| Crystal | Space group | System | Method | Remark | Result |
|---|---|---|---|---|---|
| V2NbTaN4 | P-6m2 | N-site C (next to 3 Ta and 3 V), 1/16 substitution | r2SCAN | - | near-Fermi-level density of states (DOS, window half-width ≈ 0.4 eV) 0.323 states/eV per atom |
| CuPdRhTi | Pmmm | neutral Ti-on-Cu antisite, 32-atom simulation cell | HISS | - | near-Fermi-level density of states (DOS, window half-width ≈ 0.4 eV) 0.313 states/eV per atom |
| AlNiCoTa | F-43m | Ta-site Zr, 1/8 substitution | LDA | - | near-Fermi-level density of states (DOS, window half-width ≈ 0.4 eV) 0.873 states/eV per atom; total spin magnetic moment of the cell 0.009 Bohr magnetons; maximum local spin moment 0.002 Bohr magnetons |
| W2TiMoS8 | Pmm2 | As substituting for S (next to 2 Mo and 1 W), 1 in 32 | r2SCAN | - | near-Fermi-level density of states (DOS, window half-width ≈ 0.4 eV) 0.347 states/eV per atom |
| Sn3FeMn2 | Cmmm | Sn-site Cd (site 1 of 2), 1/18 substitution | r²SCAN+rVV10 | - | near-Fermi-level density of states (DOS, window half-width ≈ 0.4 eV) 0.533 states/eV per atom; spin polarisation near the Fermi level -14.49 %; total spin magnetic moment of the cell 52.23 Bohr magnetons; maximum local spin moment 3.549 Bohr magnetons |
| Al3NiMg2 | P63/mmc | Mg-site Ca, x_Ca = 25% | r2SCAN | - | near-Fermi-level density of states (DOS, window half-width ≈ 0.4 eV) 0.328 states/eV per atom |
| Ag3Pd13 | Amm2 | Pd-site Li (site 5 of 7), 1/26 substitution | r2SCAN | - | near-Fermi-level density of states (DOS, window half-width ≈ 0.4 eV) 1.252 states/eV per atom |
| AlIn7Ba2 | P-4m2 | - | HSEsol | - | near-Fermi-level density of states (DOS, window half-width ≈ 0.4 eV) 0.247 states/eV per atom |
| Ni3Ti | C2/m | - | PBEsol | doubtful: the average over energy may be far from the value at the Fermi level itself, and can even change the other way | near-Fermi-level density of states (DOS, window half-width ≈ 0.4 eV) 0.352 states/eV per atom |
| AgAuHf | P4/nmm | - | LAK | - | near-Fermi-level density of states (DOS, window half-width ≈ 0.4 eV) 0.375 states/eV per atom |
| Ni2Ti4P3 | Amm2 | Ti-site Zr (site 1 of 3), 1/16 substitution | HISS | - | near-Fermi-level density of states (DOS, window half-width ≈ 0.4 eV) 0.337 states/eV per atom |
| Ni6MnTa | P4/mmm | - | r²SCAN+rVV10 | - | near-Fermi-level density of states (DOS, window half-width ≈ 0.4 eV) 0.558 states/eV per atom; spin polarisation near the Fermi level -13.71 %; maximum local spin moment 3.831 Bohr magnetons |
| TlPdY | P31m | Tl-site Sn, 1/9 substitution | r²SCAN+D3(BJ)-ATM | - | near-Fermi-level density of states (DOS, window half-width ≈ 0.4 eV) 0.548 states/eV per atom |
| Pt3YAs | I4mm | Pt-site Au (8-fold site), 1/15 substitution | optB88-vdW | - | near-Fermi-level density of states (DOS, window half-width ≈ 0.4 eV) 0.453 states/eV per atom |
| Ni6HfSi4 | P-6m2 | neutral interstitial H, 33-atom simulation cell | r2SCAN | - | near-Fermi-level density of states (DOS, window half-width ≈ 0.4 eV) 0.430 states/eV per atom |
| AgBaO2 | P4/mmm | - | v2-sregTM | - | near-Fermi-level density of states (DOS, window half-width ≈ 0.4 eV) 0.187 states/eV per atom |